formula, system, functional, remark, result
"bare W(110) versus methylated amorphous SiO2 (a model of SiOCH), with 2.8 Si-CH3 and 1.4 OH per nm²", "initial uptake of WCl5 with no inhibitor, precursor pressure of 10 Pa", transition-state theory on optB88-vdW//r2SCAN+rVV10 (no better than guessing on published processes), "r2SCAN+rVV10 missed its lab check on sticking probabilities; first steps on ideal surfaces, not a film's selectivity; one patch of a glass that a learned potential made; the slab may have a lower form; this approach missed its lab check on selectivity; uptake on W(110) may be too high", log10 of the uptake rate ratio of W(110) to SiOCH at 250 °C 1.5; log10 of the uptake rate ratio of W(110) to SiOCH at 400 °C 2.3; log10 of the uptake rate ratio of W(110) to SiOCH at 550 °C 2.7
clean Si(100)-p(2×2) with buckled dimers, "O atom (bonded to C, and to Si of the surface) of intact adsorbed acetylacetone (enol), areal coverage of 0.85 per square nanometer", HSE06 ΔSCF on r2SCAN+rVV10 geometries, "at best metastable, as a reacted form is lower", binding energy E_b of the oxygen 1s level with respect to the vacuum level of the surface without adsorbates (calibrated to one measured line) 536.87 eV
"substitutional Si_(1−x)Al_x (Fd-3m, x = 3.12%, [Al] = 1.5×10²¹ cm⁻³)", "neutral dopants on a regular lattice, r2SCAN cell of the dopant-free crystal, SOC off", r2SCAN meta-GGA, not checked against measurements, "E_VBM − E_F (pristine host, rigid bands, equal hole concentration) 0.396 eV; density of states at the Fermi energy for a rigid-band model of the pristine host with equal hole density 6.3e+21 per eV per cm³"
"As dangling bond with one As, one Ga and one In back-bond near the Al2O3/As-terminated In0.5Ga0.5As(001) interface", "1.3 Å into the In0.5Ga0.5As from interface 1, the upper As-terminated (001) face of In0.5Ga0.5As against Al2O3, total charge 0, reaction: As• + H2 → As-H + H", HISS + transition-state theory with a kT/h prefactor, "one path at one site in one model; the dangling bond's spin starts on another atom; the released atom ends up bonded, not free; the reactants have a lower arrangement; not checked against measurements", log10 of the ZPE-corrected forward rate constant in s⁻¹ at 125 °C -0.2; log10 of the ZPE-corrected forward rate constant in s⁻¹ at 400 °C 5.4